r²SCAN + SOC + Boltzmann transport with a constant mean free path run on SrCuP [P63/mmc], r2SCAN structure (remark: not checked against measurements; its Fermi surface is small, so slight doping could change this greatly; it has a gap, or nearly one, in some functional, so may be no metal) finished: orbital magnetoresistance with the field perpendicular to the current (three-axis average, field × mean free path = 100 T nm) = 3.6 %, orbital magnetoresistance with the field perpendicular to the current (three-axis average, field × mean free path = 1000 T nm) = 220 %, orbital contribution to the longitudinal magnetoresistance at Bλ = 100 T nm, averaged over x, y and z = 0.12 %, orbital contribution to the longitudinal magnetoresistance at Bλ = 1000 T nm, averaged over x, y and z = 1.8 %
PBEsol + Boltzmann transport with a constant mean free path run on ScNiSn [P-62m], after r2SCAN structural relaxation (remark: not checked against measurements) finished: orbital magnetoresistance with the field perpendicular to the current (three-axis average, field × mean free path = 100 T nm) = 1.5 %, orbital magnetoresistance with the field perpendicular to the current (three-axis average, field × mean free path = 1000 T nm) = 53 %, orbital contribution to the longitudinal magnetoresistance at Bλ = 100 T nm, averaged over x, y and z = 0.61 %, orbital contribution to the longitudinal magnetoresistance at Bλ = 1000 T nm, averaged over x, y and z = 21 %
r²SCAN + Boltzmann transport with a constant mean free path run on Ta5B6 [Cmmm], r2SCAN structure, axes a < c < b (remark: not checked against measurements) finished: orbital magnetoresistance with the field perpendicular to the current (three-axis average, field × mean free path = 100 T nm) = 2.0 %, orbital magnetoresistance with the field perpendicular to the current (three-axis average, field × mean free path = 1000 T nm) = 52 %, orbital contribution to the longitudinal magnetoresistance at Bλ = 100 T nm, averaged over x, y and z = 0.73 %, orbital contribution to the longitudinal magnetoresistance at Bλ = 1000 T nm, averaged over x, y and z = 14 %
r²SCAN + Boltzmann transport with a constant mean free path run on ZrNiH [Cmcm], r2SCAN-relaxed structure, a < c < b (remark: not checked against measurements) finished: orbital magnetoresistance with the field perpendicular to the current (three-axis average, field × mean free path = 100 T nm) = 1.3 %, orbital magnetoresistance with the field perpendicular to the current (three-axis average, field × mean free path = 1000 T nm) = 31 %, orbital contribution to the longitudinal magnetoresistance at Bλ = 100 T nm, averaged over x, y and z = 0.82 %, orbital contribution to the longitudinal magnetoresistance at Bλ = 1000 T nm, averaged over x, y and z = 16 %
LAK + Boltzmann transport with a constant mean free path run on α-zirconium diantimonide, geometry optimized at the r²SCAN level, axis convention c < a < b (remark: not checked against measurements) finished: orbital magnetoresistance with the field perpendicular to the current (three-axis average, field × mean free path = 100 T nm) = 3.0 %, orbital magnetoresistance with the field perpendicular to the current (three-axis average, field × mean free path = 1000 T nm) = 87 %, orbital contribution to the longitudinal magnetoresistance at Bλ = 100 T nm, averaged over x, y and z = 0.94 %, orbital contribution to the longitudinal magnetoresistance at Bλ = 1000 T nm, averaged over x, y and z = 15 %
r²SCAN + Boltzmann transport with a constant mean free path run on LuPt2Si2 [I4/mmm], r2SCAN structure (remark: not checked against measurements) finished: orbital magnetoresistance with the field perpendicular to the current (three-axis average, field × mean free path = 100 T nm) = 0.85 %, orbital magnetoresistance with the field perpendicular to the current (three-axis average, field × mean free path = 1000 T nm) = 32 %, orbital contribution to the longitudinal magnetoresistance at Bλ = 100 T nm, averaged over x, y and z = 0.32 %, orbital contribution to the longitudinal magnetoresistance at Bλ = 1000 T nm, averaged over x, y and z = 11 %
LAK + Boltzmann transport with a constant mean free path run on B19 MoRh, structure optimized with r2SCAN, axes chosen so that c > a > b (remark: not checked against measurements; the lattice has imaginary phonons at 295 K in one or more functionals) finished: orbital magnetoresistance with the field perpendicular to the current (three-axis average, field × mean free path = 100 T nm) = 0.87 %, orbital magnetoresistance with the field perpendicular to the current (three-axis average, field × mean free path = 1000 T nm) = 20 %, orbital contribution to the longitudinal magnetoresistance at Bλ = 100 T nm, averaged over x, y and z = 0.29 %, orbital contribution to the longitudinal magnetoresistance at Bλ = 1000 T nm, averaged over x, y and z = 5.4 %
LAK + Boltzmann transport with a constant mean free path run on zirconium monophosphide (ZrP) [Fm-3m], after r2SCAN structural relaxation (remark: not checked against measurements) finished: orbital magnetoresistance with the field perpendicular to the current (three-axis average, field × mean free path = 100 T nm) = 0.35 %, orbital magnetoresistance with the field perpendicular to the current (three-axis average, field × mean free path = 1000 T nm) = 12 %, orbital contribution to the longitudinal magnetoresistance at Bλ = 100 T nm, averaged over x, y and z = 0.12 %, orbital contribution to the longitudinal magnetoresistance at Bλ = 1000 T nm, averaged over x, y and z = 2.6 %
LAK + Boltzmann transport with a constant mean free path run on HfV2H4 [I41/a], r2SCAN structure (remark: not checked against measurements) finished: orbital magnetoresistance with the field perpendicular to the current (three-axis average, field × mean free path = 100 T nm) = 1.4 %, orbital magnetoresistance with the field perpendicular to the current (three-axis average, field × mean free path = 1000 T nm) = 40 %, orbital contribution to the longitudinal magnetoresistance at Bλ = 100 T nm, averaged over x, y and z = 0.91 %, orbital contribution to the longitudinal magnetoresistance at Bλ = 1000 T nm, averaged over x, y and z = 18 %
r²SCAN + Boltzmann transport with a constant mean free path run on LuZn3 [Pnma], structure optimized with r2SCAN, axes chosen so that c > a > b (remark: not checked against measurements) finished: orbital magnetoresistance with the field perpendicular to the current (three-axis average, field × mean free path = 100 T nm) = 2.8 %, orbital magnetoresistance with the field perpendicular to the current (three-axis average, field × mean free path = 1000 T nm) = 55 %, orbital contribution to the longitudinal magnetoresistance at Bλ = 100 T nm, averaged over x, y and z = 0.89 %, orbital contribution to the longitudinal magnetoresistance at Bλ = 1000 T nm, averaged over x, y and z = 15 %
LAK + Boltzmann transport with a constant mean free path run on Ca3Ag2Al7 [R-3m], after r2SCAN structural relaxation (remark: not checked against measurements) finished: orbital magnetoresistance with the field perpendicular to the current (three-axis average, field × mean free path = 100 T nm) = 2.9 %, orbital magnetoresistance with the field perpendicular to the current (three-axis average, field × mean free path = 1000 T nm) = 62 %, orbital contribution to the longitudinal magnetoresistance at Bλ = 100 T nm, averaged over x, y and z = 1.2 %, orbital contribution to the longitudinal magnetoresistance at Bλ = 1000 T nm, averaged over x, y and z = 20 %
r²SCAN + SOC + Boltzmann transport with a constant mean free path run on fluorite-type lanthanum dihydride, after r2SCAN structural relaxation (remark: not checked against measurements) finished: orbital magnetoresistance with the field perpendicular to the current (three-axis average, field × mean free path = 100 T nm) = 0.12 %, orbital magnetoresistance with the field perpendicular to the current (three-axis average, field × mean free path = 1000 T nm) = 8.8 %, orbital contribution to the longitudinal magnetoresistance at Bλ = 100 T nm, averaged over x, y and z = 0.032 %, orbital contribution to the longitudinal magnetoresistance at Bλ = 1000 T nm, averaged over x, y and z = 2.3 %
LAK + Boltzmann transport with a constant mean free path run on simple cubic antimony, after r2SCAN structural relaxation (remark: not checked against measurements; without dispersion, so weakly bound layers or chains may lie too far apart; the lattice has imaginary phonons at 295 K in one or more functionals) finished: orbital magnetoresistance with the field perpendicular to the current (three-axis average, field × mean free path = 100 T nm) = 0.82 %, orbital magnetoresistance with the field perpendicular to the current (three-axis average, field × mean free path = 1000 T nm) = 22 %, orbital contribution to the longitudinal magnetoresistance at Bλ = 100 T nm, averaged over x, y and z = 0.14 %, orbital contribution to the longitudinal magnetoresistance at Bλ = 1000 T nm, averaged over x, y and z = 3.2 %
r²SCAN + SOC + Boltzmann transport with a constant mean free path run on Rh6Sn5B2 [P-62m], after r2SCAN structural relaxation (remark: not checked against measurements) finished: orbital magnetoresistance with the field perpendicular to the current (three-axis average, field × mean free path = 100 T nm) = 3.3 %, orbital magnetoresistance with the field perpendicular to the current (three-axis average, field × mean free path = 1000 T nm) = 81 %, orbital contribution to the longitudinal magnetoresistance at Bλ = 100 T nm, averaged over x, y and z = 1.6 %, orbital contribution to the longitudinal magnetoresistance at Bλ = 1000 T nm, averaged over x, y and z = 18 %
HSE06 + Boltzmann transport with a constant mean free path run on eta2-CuAl, r²SCAN geometry, b < c < a setting (remark: not checked against measurements) finished: orbital magnetoresistance with the field perpendicular to the current (three-axis average, field × mean free path = 100 T nm) = 1.8 %, orbital magnetoresistance with the field perpendicular to the current (three-axis average, field × mean free path = 1000 T nm) = 33 %, orbital contribution to the longitudinal magnetoresistance at Bλ = 100 T nm, averaged over x, y and z = 0.96 %, orbital contribution to the longitudinal magnetoresistance at Bλ = 1000 T nm, averaged over x, y and z = 18 %
HSE06 + Boltzmann transport with a constant mean free path run on ScOsGe [P-62m], after r2SCAN structural relaxation (remark: not checked against measurements) finished: orbital magnetoresistance with the field perpendicular to the current (three-axis average, field × mean free path = 100 T nm) = 0.58 %, orbital magnetoresistance with the field perpendicular to the current (three-axis average, field × mean free path = 1000 T nm) = 37 %, orbital contribution to the longitudinal magnetoresistance at Bλ = 100 T nm, averaged over x, y and z = 0.39 %, orbital contribution to the longitudinal magnetoresistance at Bλ = 1000 T nm, averaged over x, y and z = 21 %
r²SCAN + Boltzmann transport with a constant mean free path run on CsCl-type LuPd [Pm-3m], after r2SCAN structural relaxation (remark: not checked against measurements) finished: orbital magnetoresistance with the field perpendicular to the current (three-axis average, field × mean free path = 100 T nm) = 0.54 %, orbital magnetoresistance with the field perpendicular to the current (three-axis average, field × mean free path = 1000 T nm) = 14 %, orbital contribution to the longitudinal magnetoresistance at Bλ = 100 T nm, averaged over x, y and z = 0.44 %, orbital contribution to the longitudinal magnetoresistance at Bλ = 1000 T nm, averaged over x, y and z = 9.5 %
r²SCAN + SOC + Boltzmann transport with a constant mean free path run on atokite (Pd3Sn), after r2SCAN structural relaxation (remark: not checked against measurements) finished: orbital magnetoresistance with the field perpendicular to the current (three-axis average, field × mean free path = 100 T nm) = 2.3 %, orbital magnetoresistance with the field perpendicular to the current (three-axis average, field × mean free path = 1000 T nm) = 110 %, orbital contribution to the longitudinal magnetoresistance at Bλ = 100 T nm, averaged over x, y and z = 1.9 %, orbital contribution to the longitudinal magnetoresistance at Bλ = 1000 T nm, averaged over x, y and z = 57 %
r²SCAN + Boltzmann transport with a constant mean free path run on La11Ni4In9 [Cmmm], geometry optimized at the r²SCAN level, axis convention c < a < b (remark: not checked against measurements) finished: orbital magnetoresistance with the field perpendicular to the current (three-axis average, field × mean free path = 100 T nm) = 5.3 %, orbital magnetoresistance with the field perpendicular to the current (three-axis average, field × mean free path = 1000 T nm) = 110 %, orbital contribution to the longitudinal magnetoresistance at Bλ = 100 T nm, averaged over x, y and z = 2.3 %, orbital contribution to the longitudinal magnetoresistance at Bλ = 1000 T nm, averaged over x, y and z = 24 %
r²SCAN + SOC + Boltzmann transport with a constant mean free path run on C15 TaV2, after r2SCAN structural relaxation (remark: not checked against measurements) finished: orbital magnetoresistance with the field perpendicular to the current (three-axis average, field × mean free path = 100 T nm) = 1.5 %, orbital magnetoresistance with the field perpendicular to the current (three-axis average, field × mean free path = 1000 T nm) = 37 %, orbital contribution to the longitudinal magnetoresistance at Bλ = 100 T nm, averaged over x, y and z = 0.55 %, orbital contribution to the longitudinal magnetoresistance at Bλ = 1000 T nm, averaged over x, y and z = 14 %
r²SCAN + SOC + Boltzmann transport with a constant mean free path run on ZrBe5 [P6/mmm], after r2SCAN structural relaxation (remark: not checked against measurements) finished: orbital magnetoresistance with the field perpendicular to the current (three-axis average, field × mean free path = 100 T nm) = 1.7 %, orbital magnetoresistance with the field perpendicular to the current (three-axis average, field × mean free path = 1000 T nm) = 76 %, orbital contribution to the longitudinal magnetoresistance at Bλ = 100 T nm, averaged over x, y and z = 0.41 %, orbital contribution to the longitudinal magnetoresistance at Bλ = 1000 T nm, averaged over x, y and z = 6.1 %
PBEsol + Boltzmann transport with a constant mean free path run on Zr2CuSi4 [Cmcm], geometry optimized at the r²SCAN level, axis convention c < a < b (remark: not checked against measurements) finished: orbital magnetoresistance with the field perpendicular to the current (three-axis average, field × mean free path = 100 T nm) = 3.3 %, orbital magnetoresistance with the field perpendicular to the current (three-axis average, field × mean free path = 1000 T nm) = 86 %, orbital contribution to the longitudinal magnetoresistance at Bλ = 100 T nm, averaged over x, y and z = 1.3 %, orbital contribution to the longitudinal magnetoresistance at Bλ = 1000 T nm, averaged over x, y and z = 19 %
r²SCAN + SOC + Boltzmann transport with a constant mean free path run on CuAuSn [I4/mmm], r2SCAN structure (remark: not checked against measurements) finished: orbital magnetoresistance with the field perpendicular to the current (three-axis average, field × mean free path = 100 T nm) = 1.6 %, orbital magnetoresistance with the field perpendicular to the current (three-axis average, field × mean free path = 1000 T nm) = 38 %, orbital contribution to the longitudinal magnetoresistance at Bλ = 100 T nm, averaged over x, y and z = 0.52 %, orbital contribution to the longitudinal magnetoresistance at Bλ = 1000 T nm, averaged over x, y and z = 11 %
r²SCAN + Boltzmann transport with a constant mean free path run on TaZn2 [P63/mmc], after r2SCAN structural relaxation (remark: not checked against measurements) finished: orbital magnetoresistance with the field perpendicular to the current (three-axis average, field × mean free path = 100 T nm) = 1.6 %, orbital magnetoresistance with the field perpendicular to the current (three-axis average, field × mean free path = 1000 T nm) = 54 %, orbital contribution to the longitudinal magnetoresistance at Bλ = 100 T nm, averaged over x, y and z = 0.58 %, orbital contribution to the longitudinal magnetoresistance at Bλ = 1000 T nm, averaged over x, y and z = 13 %